Simulation summary

formula, symmetry, method, bulk modulus K [GPa]
vanadium monoboride, "I4₁/amd, no. 141", r2SCAN meta-GGA, 289